DFT results

According to GGA-PBEsol, Ca2Au2SeTeF2 (P4mm) (remark: doubtful: the gap is so narrow that the bands may be inverted) has an electron effective mass of 0.15 m0. At the HISS+SOC level, AgIn4Sb (#12) shows a D(E) averaged from about 0.2 eV below to about 0.2 eV above E_F of 0.372 states/eV per atom. According to rev-vdW-DF2, TaMoS3Te (P3m1) has a lowest optical-branch frequency at the BZ center (negative for an imaginary mode) of 22.56 cm^-1. According to optB88-vdW, Y5Si2O12 (C2/m) (remark: doubtful: it includes the strain energy of another functional's geometry) has a formation energy from the elements of -3.54 eV atom⁻¹. According to HSE, TiNbMoSi5 (#123) has a calculated VBM–CBM gap of 0.00 eV. At the GGA-PBEsol level, CrNiIrPt (Pmmm) shows a D(E) averaged from about 0.2 eV below to about 0.2 eV above E_F of 1.317 states/eV per atom, a Fermi velocity averaged over the Fermi surface of 2.512 10⁵ m/s, a spin polarization near E_F of 49.88 %, a VRH shear modulus G of 140.3 GPa, a Hill-averaged Young's modulus of 359.1 GPa and a largest atomic spin magnetic moment of 2.099 μB. At the HSE level, Rb2Li2PtO4 (#12) shows a calculated smallest direct gap of 3.048 eV. According to r²SCAN+D3(BJ), InBiO4 (#65) has a volume of 13.3 Å^3/atom. At the N12 level, Sr2Pd (#225) shows a VRH shear modulus G of 9.07 GPa, a Hill-averaged Young's modulus of 24.43 GPa, an elastic stiffness coefficient c11 of 63.87 GPa, an elastic stiffness coefficient c12 of 7.98 GPa, an elastic stiffness coefficient c44 of 3.24 GPa and a polycrystalline Poisson's ratio ν (Hill average) of 0.347. At the r²SCAN level, Sr4Se2BrCl3 (Cm) (on the lattice of Sr4Te2BrCl3) (remark: without LO-TO splitting) shows a highest optical phonon frequency at Γ of 174 cm^-1. According to Tersoff (force field), Si5C3 (#121) (uniaxial strain ∥ [001]: +3%) has a volume of 12.7 Å^3/atom. According to HSEsol, Ga2TeS (#164) (+2.25% shear, axes [1-100] and [0001]) has a calculated smallest direct gap of 1.437 eV. At the PET-OMAD-S (machine-learned potential) level, löllingite (iron diarsenide) (at 8 GPa) shows an incompressibility of 180 GPa. At the r²SCAN+SOC level, TiWGe2Si2 (#22) shows a volume of 14.6 Å^3/atom. At the OFR2 level, LaLuZrGa2 (#22) (remark: doubtful: it includes the strain energy of another functional's geometry) shows a mixing energy relative to LaLu2Ga2 and LaZr2Ga2 in the I4/mmm structure of 37.01 meV per atom. At the r²SCAN level, Na4Cd2S2TeSe (#8) shows a directional harmonic mean hole mass ⟨1/m_h*⟩⁻¹ of 0.581 m0, a maximum phonon frequency at Γ (simulation cell) of 281.5 cm^-1 and a mixing energy relative to Na2CdSTe and Na2CdSSe in the P3m1 structure of 3.149 meV per atom. At the GGA-PBEsol level, WCu2 (#191) shows a D(E) averaged from about 0.2 eV below to about 0.2 eV above E_F of 0.891 states/eV per atom, a Fermi velocity averaged over the Fermi surface of 2.727 10⁵ m/s, an isotropically averaged Drude plasma energy of 4.633 eV, an ab-plane unscreened plasma frequency of 3.877 eV, a c-axis Drude plasma frequency of 5.859 eV and a direction-averaged ρλ of 9.357 10⁻¹⁶ Ω m². At the GGA-PBEsol level, Rh2Sn3Si (Fmm2) (remark: without LO-TO splitting) shows a highest optical phonon frequency at Γ of 254 cm^-1. According to DFT-LDA, GaSb2O4Br (P4/mmm) (on the lattice of InSb2O4Br) has a calculated smallest direct gap of 1.479 eV. According to GGA-PBEsol, RbKAuAs (#38) has an electron effective mass of 0.29 m0. According to SevenNet-0 (machine-learned potential), Na2ZnO2 (#72) has a formation energy from the elements of -1.38 eV atom⁻¹. In the lab, Na2ZnO2 (phase not stated) shows a formation enthalpy of -188 kcal/mol (298 K). According to bond-order (force field), ZnTe (F-43m) (+2.4% uniaxial strain along [001], other dimensions held) has an E_strain of 3.650 meV per atom and a uniaxial normal stress (compression negative) of 1.726 GPa. According to HISS+SOC, WOF3 (#63) has a calculated VBM–CBM gap of 0.00 eV. According to DD-r²SCANH, dehydroxylated pyrophyllite (Al2Si4O11) (#2) (uniaxial strain ∥ [010]: +1.5%) has a calculated VBM–CBM gap of 8.79 eV.